crystal, symmetry, case, functional, result
Be3Si2O7, P21, temperature: 300, Boltzmann equation in r2SCAN, r2SCAN direction-averaged lattice thermal conductivity κL at 300 K 38.5 W/(m·K); minimum over directions of the lattice thermal conductivity κl at 300 K from r2SCAN Boltzmann transport 28.10 W/(m·K); r2SCAN Boltzmann-transport lattice thermal conductivity anisotropy (highest/lowest direction) at 300 K 1.85; mean relative spectral width of the phonon modes at 300 K from Boltzmann transport theory at the r²SCAN level 0.40 %; r2SCAN BTE coherent share of κ_lat at 300 K 1.00 %
U2KS6, R32, -, r2SCAN, calculated density 4.48 g/cm³; energy relative to competing phases 173 meV atom⁻¹; cohesive energy 4.65 eV/atom; DOS at EF 0.00 per eV per atom
BiCdO3, R3, "wavelength: 430, thickness: 400, diameter: 20, bias: 0.8, gap: HSE06, bands: semilocal", "HSE06, with r2SCAN's spin-orbit correction", computed energy gap of the photodiode's absorbing layer 1.76 eV
Os4ZrHf2Sc(112) slab, I4/mmm, -, r2SCAN, surface energy σ 2.88 J/m^2
Al2WO6, P42/mnm, -, "r2SCAN+U with the gap of HSE06, with independent particles", film k at 193 nm 1.03; real part of the film's complex refractive index at 193 nm 1.42
ReTi6N4, I4/mmm, -, PBEsol, calculated density 7.25 g/cm³; energy relative to competing phases 48 meV atom⁻¹; DOS at EF 0.43 per eV per atom
NiTeSe, Pnma, -, PBEsol, magnetic moment 0.00 Bohr magnetons per atom
NbAl3Li4O8, P3m1, -, r2SCAN, ΔHf -2.80 eV/atom